| compound | method | remark | share of Hf atoms with coordination number 5 [%] | share of Hf atoms with coordination number 6 [%] | share of Hf atoms with coordination number 7 [%] | share of Hf atoms with coordination number 8 [%] |
|---|---|---|---|---|---|---|
| amorphous In-Hf oxide (In:Hf = 5:1) | r²SCAN | a learned potential made the glass; not checked against measurements | 2 | 63 | 33 | 2 |